Compound  Space group  Theory  Electronic DOS in a window of about ±0.4 eV centered on the Fermi energy [states/eV per atom]
Sc6Bi2SbTe3  C2/m  LDA  0.591